r²SCAN with HSE06 band edges gives C on Se's site in MgZn3Se4 (space group P-43m) (an ordered alloy) (remark: a further charge may be stable) a lowest stable charge state of -2 e.
DD-RSH-CAM gives Pd at the In position in ordered In0.25Al0.75P (space group P-43m) (atomically ordered alloy) a lowest stable charge state of -2 e.
DD-RSH-CAM gives W at the Zn position in zinc-blende ZnS (space group F-43m) a lowest stable charge state of -1 e.
DD-RSH-CAM gives Pb at the Al position in ordered Ga0.75Al0.25P (space group P-43m) (atomically ordered alloy) (remark: a charge may not be stable; this method missed its lab check) a lowest stable charge state of -1 e.